{"compound": "Sr2Pd2Cd", "space_group": "Immm", "system": "(010) surface", "method": "DFT-r2SCAN", "surface energy per unit area [J m⁻²]": 0.8}
{"compound": "(110)-oriented fluorite-type lutetium dihydride surface", "space_group": "Fm-3m, no. 225", "method": "DFT-PBE", "surface energy per unit area [J m⁻²]": 1.2}
{"compound": "(111)-oriented cubic TaMnFeSi surface", "space_group": "F-43m, no. 216", "system": "NM calculation", "method": "DFT-r2SCAN", "remark": "may be polar", "surface energy per unit area [J m⁻²]": 3.5}
{"compound": "(001)-oriented tetragonal NaNi2P2 surface", "space_group": "I4/mmm, no. 139", "system": "NM calculation", "method": "DFT-PBE", "surface energy per unit area [J m⁻²]": 0.7}
{"compound": "(100)-oriented orthorhombic PdTlPbBi surface", "space_group": "Cmc2_1, no. 36", "method": "r2SCAN+rVV10", "surface energy per unit area [J m⁻²]": 0.4}
{"compound": "Ti3Pt", "space_group": "Pm-3n", "system": "(210) surface", "method": "r2SCAN+rVV10", "surface energy per unit area [J m⁻²]": 2.5}
{"compound": "(10-11)-oriented WC-type molybdenum mononitride surface", "method": "r2SCAN+rVV10", "surface energy per unit area [J m⁻²]": 2.2}
{"compound": "monoclinic cesium azide (CsN3)", "space_group": "C2/m, no. 12", "system": "(20-1) face", "method": "r2SCAN+rVV10", "remark": "may be polar", "surface energy per unit area [J m⁻²]": 0.7}
{"compound": "(010)-oriented orthorhombic SrLa2Ir3Sn3 surface", "space_group": "Amm2, no. 38", "method": "DFT-PBE", "surface energy per unit area [J m⁻²]": 0.9}
{"compound": "Mg10Pd9Au2", "space_group": "P-3", "system": "(11-20) surface", "method": "DFT-r2SCAN", "surface energy per unit area [J m⁻²]": 1.2}
{"compound": "Li2PdGa", "space_group": "F-43m", "system": "(111) surface", "method": "r2SCAN+rVV10", "surface energy per unit area [J m⁻²]": 0.9}
{"compound": "PbFCl-type LaSeF", "space_group": "P4/nmm", "system": "(001) surface", "method": "r2SCAN+rVV10", "surface energy per unit area [J m⁻²]": 0.6}